Simulation summary

| compound | method | remark | thermochemical threshold energy at 0 K [eV] |
|---|---|---|---|
| the gas-phase dissociative ionization e⁻ + SiH3Me → SiH2Me + H⁺ + 2 e⁻ | PBE0-D3(BJ)//ωB97X-D3(BJ) | not checked against measurements | 17.37 |
| gas-phase EI fragmentation pathway CHFCl + e⁻ → CHF + Cl⁺ + 2e⁻ | r2SCAN-D4//ωB97X-D3(BJ) | not checked against measurements | 16.80 |
| gas-phase dissociative electron attachment e⁻ + GaF3(SMe2) → GaF2(SMe2)⁻ (as loosely held pieces) + F | ωB97M-V//ωB97X-D3(BJ) | not checked against measurements | 3.02 |
| the gas-phase dissociative electron attachment e⁻ + TiEtCl → TiEt + Cl⁻ | ωB97M-V//ωB97X-D3(BJ) | not checked against measurements | 1.48 |